When ScHf5N6 (C2/m) is calculated with r2SCAN meta-GGA, the G is 173.1 GPa and the tensile modulus is 428 GPa. When ilmenite-type zinc metatitanate is calculated with the RPA on formation and cohesion (on r²SCAN's orbitals) (remark: from hcp Ti), the ΔEf^RPA is -2.62 eV per atom. Experiment gives it a formation enthalpy of -309.1 kcal/mol (298 K). When CuAl2AsSe2 (I-4m2) is calculated with r²SCAN+rVV10, the G is 34 GPa and the tensile modulus is 89 GPa. We ran r2SCAN meta-GGA on the (001) face of CuAl2-type Ta2Ni (non-spin-polarized) and found that its surface energy σ is 2.95 J/m2. We ran r2SCAN meta-GGA on intermetallic ScFe4Al8 (I4/mmm, No. 139) and found that its magnetic moment is 0.51 μB/atom. When NaLaNb2O7 (sodium lanthanum niobium oxide) (I-4m2, No. 119) is calculated with r2SCAN meta-GGA, the formation energy is -3.06 eV per atom. When beta-CsBiS2 (P21/c, No. 14) is calculated with r²SCAN+rVV10, the calculated electronic band gap is 1.93 eV. In the lab, it shows a band gap of 1.43 eV (β, CsSbS2 type). We ran r2SCAN meta-GGA on cesium tellurate (Pnma, No. 62) and found that its compression modulus is 21 GPa.